DFT results

compound  symmetry  system  theory  remark  result
bare Ru(0001)  -  Al atom (in CH3Al; bonded to C, and to 3 Ru of the surface) of reacted AlMe2Cl (split into CH3Al (on Ru), CH3 (on Ru) and Cl (on Ru)), coverage 0.99 per nm²  r2SCAN+rVV10  other products may be lower  internuclear distance of the aluminum-carbon bond 1.95 Å; shortest adsorbate–surface Al–Ru distance 2.51 Å; maximum Al–Ru bond distance to the substrate 2.61 Å; z coordinate relative to the highest non-hydrogen atom of the slab without adsorbate 2.0 Å
SiOCH, modeled as methylated amorphous SiO2 with 2.8 Si-CH3 and 1.4 OH per nm²  -  reaction O-H* + Ru(EtCp)2 → O-Ru(EtCp)* + EtCpH (Ru(EtCp)2 = bis(ethylcyclopentadienyl)ruthenium) at a full inhibitor layer of benzoic acid (bound by PhCOOH + OH* → C7H5O2* + H2O; 0.7 per nm²), supercell area 1.45 nm², p_gas = 10 Pa  transition-state theory on rev-vdW-DF2//r2SCAN+rVV10  not checked against measurements; an unconfirmed saddle; one patch of a glass that a learned potential made; the separated products may be too high; the slab may have a lower form; with estimated vibrations  lg(r_net / s⁻¹) per site, competing pathways excluded, T = 150 °C -23.9; lg(r_net / s⁻¹) per site, competing pathways excluded, T = 250 °C -18.5; lg(r_net / s⁻¹) per site, competing pathways excluded, T = 350 °C -14.9
amorphous ternary oxide containing indium and gallium in a mole ratio of 1 to 2  -  In atom (bonded to 6 O; 3.71 Å from the defect) at interstitial H (charge -1; as a hydroxyl; nearest metals Ga at 2.4 Å, In at 2.5 Å, In at 2.8 Å, Ga at 2.9 Å and Ga at 3.0 Å)  r2SCAN  not checked against measurements; a learned potential made the glass; it may ionize in a larger cell; metals trap two of the electrons, and in HSE06 such forms are almost never as stable as charge +1; without the cell's charged background, about 0.2 eV higher per unit of positive charge; with the core hole its sign may differ  initial-state contribution to the In 1s binding energy shift from the average over In atoms in the defect-free film -0.90 eV; initial-state chemical shift of the In 1s XPS binding energy from the same atom's defect-free value -0.16 eV
a-In–Ga–Zn–O with cation ratio In:Ga:Zn = 5:1:6  -  Zn atom (bonded to 3 O; 3.04 Å from the defect) at an O vacancy holding one H (charge -1; as H on metal; the missing O was bonded to 1 In, 1 Ga and 1 Zn; nearest metals Ga at 1.8 Å, Zn at 2.1 Å, In at 2.7 Å, In at 3.0 Å and Zn at 3.0 Å)  r2SCAN  such values missed their lab check; a learned potential made the glass; it may ionize in a larger cell; metals trap two of the electrons, and in HSE06 such forms are almost never as stable as charge +1; includes a lasting rearrangement of the glass  ⁶⁷Zn quadrupole coupling constant (C_Q) 33.6 MHz; EFG asymmetry parameter η 0.35
hexagonal rhenium  P6_3/mmc, no. 194  vacancy-assisted Ta migration, Re-site substitutional–vacancy pair, vacancy also on the Re site  optB86b-vdW on r2SCAN geometries  the same calculation in r2SCAN missed its lab check on differences between solutes  activation energy for diffusion including vacancy formation, thermal equilibrium vacancies 4.79 eV; activation energy of diffusion at a fixed vacancy concentration 1.46 eV
clean GaN(10-10)  -  C atom (in C2H6N; bonded to 3 H and N; one of 2 alike) of the adsorbed product of the step Hf(NMe2)4 → Hf(NMe2)3* + NMe2*, coverage 1.01 × 10¹⁴ cm⁻²  PBEsol ΔSCF on r2SCAN+rVV10 geometries  its lab check passed, but had no case like this; the product may have lower forms  C 1s binding energy (referenced to the vacuum level of the adsorbate-free surface, calibrated to one measured line) 290.33 eV
isolated W adatom on W(110) with 0.25 ML of Ru substituted into the surface layer  -  -  PBEsol  the same calculation in r2SCAN+rVV10 missed its lab check on metal adatoms; the added element's arrangement is assumed  adsorption energy relative to the free atom (negative = bound) -7.672 eV
gas-phase ion-pair formation e⁻ + TaCl4(NEtMe) → TaCl3(NEtMe)⁺ + Cl⁻ + e⁻  -  -  ωB97M-V//ωB97X-D3(BJ)  not checked against measurements  thermodynamic energy threshold E_thr at 0 K 6.56 eV